Calculated properties

[rev-vdW-DF2] H adsorbed on the Si-terminated (112) surface of tetragonal WSi2 with 6.4 preadsorbed Br atoms per nm², slab area 1.24 × 10⁻¹⁴ cm² per cell (remark: the surface itself rearranges; the layer rearranges into a lower form than its reference; the layer has a lower arrangement that the search missed): shortest bond from adsorbate H to surface W = 1.75 Å